DFT results

At the r2SCAN+U+rVV10 level, tungsten oxytrichloride (No. 113) (remark: the magnetic order is undecided) shows a largest local moment of 0.36 μB, a magnetisation μ0M of 0.00 T and an energy advantage of parallel spin alignment over the best alternative arrangement of 0.0 meV per magnetic atom.
At the r2SCAN+rVV10 level, MoCl4 (Cmmm) shows a largest local moment of 1.36 μB, a magnetisation μ0M of 0.19 T, an absolute DOS spin polarization at EF of 100 % and an energy advantage of parallel spin alignment over the best alternative arrangement of 5 meV per magnetic atom.